Computed values

When the model's 3 O atoms bonded to two In and one Ga in the amorphous InGa3Zn2O8 in a stack of amorphous Al2O3/amorphous InGa3Zn2O8 heterostructure is calculated with PBEsol on HSE06 geometries (remark: atoms' shifts narrowly missed their lab check; one small model of the interface), the mean O 1s chemical shift (initial state) from the average binding energy in the bulk-like region of the amorphous InGa3Zn2O8 is 0.00 eV, the minimum initial-state ΔBE(O 1s) vs. mean line in the a-InGa3Zn2O8 interior is -0.10 eV and the maximum initial-state O 1s core-level shift relative to the mean line inside the amorphous InGa3Zn2O8 is 0.19 eV.